Computed values

Crystal; Space group; Theory; Volume [Å³ per atom]
orthorhombic LaYAl2O6; Pmc2_1; PBE; 10.9